First-principles data

According to LDA, a neutral Hg vacancy in HgLi2I4 (space group P-42m, no. 111) (28-atom cell, from the pure elements) (remark: doubtful: it includes the strain energy of another functional's geometry) has a formation energy of 2.56 eV.
According to PW91, a Cl-for-O substitution (site 2 of 4) in dicalcium germanate (space group P2_1/c, no. 14) (1 in 16) (remark: doubtful: it includes the strain energy of another functional's geometry) has a ΔE_sub of 3.59 eV.
According to r2SCAN, B12P6As3Bi2Sb (space group Pm) has a mean nearest-neighbour (NN) distance of antimony for a coordination number of 4 of 2.219 Å and a mean nearest-neighbour (NN) distance of bismuth for a coordination number of 4 of 2.277 Å.
At the r2SCAN level, a (010) slab of Al3Cu (space group C2/m, no. 12) (9.8 Å film) shows an electron work function of 4.18 eV.
At the PBEsol level, a neutral N vacancy (next to 3 Mo and 3 W) in Mo3WN4 (space group P-3m1, no. 164) (32-atom cell) shows a density of states within about 0.4 eV of the Fermi energy of 0.409 states/eV per atom.
According to GFN1-xTB (tight binding), Sn3Si5 (space group P-43m, no. 215) has a mean atomic volume of 25.6 Å³/atom.
According to PBEsol, a (010) slab of HgCd2STe2 (space group Imm2, no. 44) (4.5 Å film) has an ionization potential of 5.27 eV.
According to PBE0@PBE, a sheet of GaIn5Te6 has an ionization potential of 6.12 eV.